DFT results

| Compound | Space group | Case | Method | Result |
|---|---|---|---|---|
| Sc₂InN₃ | P2₁/m, #11 | (100) surface plane, 16.6 Å thick | DFT-PBEsol | average distance from each atom to its closest neighbor 2.174 Å; separation of the film's two opposite outermost atomic planes 15.29 Å; shortest nearest-neighbor distance 1.992 Å |
| PdNb2S3Se3 | Cm | sheet, 1 layer | PBE+D3(BJ) | average distance from each atom to its closest neighbor 2.461 Å; geometric thickness (center to center of the outermost atoms) 3.824 Å; length of lattice vector a 3.283 Å; lattice parameter b 18.38 Å |
| Y3Ru | Pnma | (010) surface, 13.6 Å film | DFT-PBEsol | average distance from each atom to its closest neighbor 2.754 Å; separation of the film's two opposite outermost atomic planes 12.28 Å; shortest nearest-neighbor distance 2.690 Å |
| Zr3RuW2Si3 | Amm2 | (010) surface, 12.2 Å film | DFT-PBE | average distance from each atom to its closest neighbor 2.595 Å; separation of the film's two opposite outermost atomic planes 10.71 Å; shortest nearest-neighbor distance 2.451 Å |
| HfSnO4 | P21/c | (001) surface, 8.1 Å film | DFT-PBE | average distance from each atom to its closest neighbor 2.017 Å; separation of the film's two opposite outermost atomic planes 6.925 Å; shortest nearest-neighbor distance 1.948 Å |
| Ga₂AlP₂Sb | - | thin film exposing the (112̄0) face, thickness ≈ 8 Å, indices referred to the ordered cell, As substituted for the outermost Sb | DFT-PBEsol | average distance from each atom to its closest neighbor 2.381 Å; geometric thickness (center to center of the outermost atoms) 6.722 Å; shortest interatomic distance between a substituted site and the remainder of the film 2.432 Å |
| chalcopyrite AgInSe2 | I-42d | (110) surface, 6.6 Å film | DFT-PBE | average distance from each atom to its closest neighbor 2.585 Å; separation of the film's two opposite outermost atomic planes 5.043 Å; shortest nearest-neighbor distance 2.539 Å |
| PdPtGeSi | Pmn2₁, #31 | (100) surface plane, 7.1 Å thick | DFT-PBEsol | average distance from each atom to its closest neighbor 2.400 Å; separation of the film's two opposite outermost atomic planes 5.507 Å; shortest nearest-neighbor distance 2.328 Å |
| B2 BeNi | - | (110) surface plane, 5.5 Å thick | DFT-r2SCAN | average distance from each atom to its closest neighbor 2.215 Å; separation of the film's two opposite outermost atomic planes 3.670 Å; shortest nearest-neighbor distance 2.187 Å |
| ZrPtS2Se2 | Pm | sheet, 1 layer | r2SCAN+D3(BJ) | average distance from each atom to its closest neighbor 2.479 Å; geometric thickness (center to center of the outermost atoms) 3.129 Å; length of lattice vector a 3.664 Å; lattice parameter b 6.076 Å |
| Sb₂OTe₂ | C2/m, #12 | isolated sheet, 2L | PBE+D3(BJ) | average distance from each atom to its closest neighbor 2.509 Å; geometric thickness (center to center of the outermost atoms) 9.968 Å; mean interlayer spacing ⟨d⟩ 5.717 Å |
| PdTeSe | C2/m, #12 | (001) surface plane, 17.3 Å thick | DFT-PBE | average distance from each atom to its closest neighbor 2.576 Å; separation of the film's two opposite outermost atomic planes 14.44 Å; shortest nearest-neighbor distance 2.508 Å |
| Sn₂S₂SeTe | Cm, #8 | isolated sheet, 1 monolayer | rVV10 | average distance from each atom to its closest neighbor 2.707 Å; geometric thickness (center to center of the outermost atoms) 3.455 Å; length of lattice vector a 3.787 Å; lattice parameter b 6.810 Å |
| Ru2PAs | Pmn21 | (100) surface, 4.8 Å film | DFT-PBEsol | average distance from each atom to its closest neighbor 2.326 Å; separation of the film's two opposite outermost atomic planes 3.558 Å; shortest nearest-neighbor distance 2.264 Å |
| AlIn₅TeSe₃S₂ | - | isolated sheet | DFT-PBEsol | average distance from each atom to its closest neighbor 2.531 Å; geometric thickness (center to center of the outermost atoms) 5.463 Å; length of lattice vector a 6.838 Å; lattice parameter b 11.80 Å; average distance from In to its 4 nearest neighbors 2.676 Å; average distance from Al to its 4 nearest neighbors 2.441 Å |
| SrPb | Cmcm | (010) surface, 12.4 Å film | DFT-PBE | average distance from each atom to its closest neighbor 3.345 Å; separation of the film's two opposite outermost atomic planes 9.265 Å; shortest nearest-neighbor distance 3.184 Å |
| ZrGeO₄ | I4̄m2, #119 | (100) surface plane, 5.8 Å thick | DFT-PBE | average distance from each atom to its closest neighbor 1.878 Å; separation of the film's two opposite outermost atomic planes 4.727 Å; shortest nearest-neighbor distance 1.759 Å |
| AgAuTe | Cmcm, #63 | (100) surface plane, 4.4 Å thick | DFT-PBEsol | average distance from each atom to its closest neighbor 2.620 Å; separation of the film's two opposite outermost atomic planes 3.567 Å; shortest nearest-neighbor distance 2.614 Å |
| herzenbergite (SnS) | - | isolated sheet, 1 monolayer | rVV10 | average distance from each atom to its closest neighbor 2.617 Å; geometric thickness (center to center of the outermost atoms) 2.917 Å; length of lattice vector a 4.106 Å; lattice parameter b 4.302 Å |
| LaAsO3 | P21/m | (001) surface, 18.2 Å film | DFT-PBE | average distance from each atom to its closest neighbor 1.951 Å; separation of the film's two opposite outermost atomic planes 16.56 Å; shortest nearest-neighbor distance 1.780 Å |
| Sn₃SSe₅ | Cm, #8 | isolated sheet, 1 monolayer | r2SCAN+D3(BJ) | average distance from each atom to its closest neighbor 2.664 Å; geometric thickness (center to center of the outermost atoms) 3.198 Å; length of lattice vector a 3.796 Å; lattice parameter b 19.69 Å |
| Au4Ag | C2/m | (001) surface, 12.3 Å film | DFT-PBEsol | average distance from each atom to its closest neighbor 2.818 Å; separation of the film's two opposite outermost atomic planes 10.79 Å; shortest nearest-neighbor distance 2.792 Å |
| α-V₂O₅ | Pmmn, #59 | (010) surface plane, 11.5 Å thick | DFT-PBEsol | average distance from each atom to its closest neighbor 1.688 Å; separation of the film's two opposite outermost atomic planes 10.11 Å; shortest nearest-neighbor distance 1.579 Å |
| Ge2N2O | Cmc21 | (010) surface, 11.7 Å film | DFT-PBE | average distance from each atom to its closest neighbor 1.791 Å; separation of the film's two opposite outermost atomic planes 10.36 Å; shortest nearest-neighbor distance 1.734 Å |
| alpha-NaS | P-62m | (10-10) surface, 4.4 Å film | DFT-PBE | average distance from each atom to its closest neighbor 2.438 Å; separation of the film's two opposite outermost atomic planes 2.390 Å; shortest nearest-neighbor distance 2.154 Å |
| CuAgBr2 | R3m | (11-20) surface, 4.1 Å film | DFT-PBEsol | average distance from each atom to its closest neighbor 2.406 Å; separation of the film's two opposite outermost atomic planes 2.693 Å; shortest nearest-neighbor distance 2.345 Å |
| ordered InP₀.₈Sb₀.₂ | R3m, #160 | (112̄0) surface plane, 6.4 Å thick | DFT-PBEsol | average distance from each atom to its closest neighbor 2.562 Å; separation of the film's two opposite outermost atomic planes 5.284 Å; shortest nearest-neighbor distance 2.513 Å |
| AgAl | R-3m | (10-10) surface, 5.1 Å film | DFT-PBEsol | average distance from each atom to its closest neighbor 2.608 Å; separation of the film's two opposite outermost atomic planes 4.493 Å; shortest nearest-neighbor distance 2.589 Å |
| ordered Ge₀.₅Sn₀.₅O₂ | P2₁/c, #14 | (001) surface plane, 7.7 Å thick | DFT-PBE | average distance from each atom to its closest neighbor 1.866 Å; separation of the film's two opposite outermost atomic planes 7.118 Å; shortest nearest-neighbor distance 1.766 Å |
| Fe2SeTe | P-6m2 | (11-20) surface, 6.0 Å film | DFT-PBE | average distance from each atom to its closest neighbor 2.352 Å; separation of the film's two opposite outermost atomic planes 6.165 Å; shortest nearest-neighbor distance 2.214 Å |
| CrPCl | P3m1, #156 | isolated sheet, 1 monolayer | rev-vdW-DF2 | average distance from each atom to its closest neighbor 2.352 Å; geometric thickness (center to center of the outermost atoms) 2.602 Å; length of lattice vector a 3.471 Å |
| CsCl-type FeAl | - | (110) surface plane, 4.0 Å thick | DFT-PBEsol | average distance from each atom to its closest neighbor 2.524 Å; separation of the film's two opposite outermost atomic planes 2.776 Å; shortest nearest-neighbor distance 2.500 Å |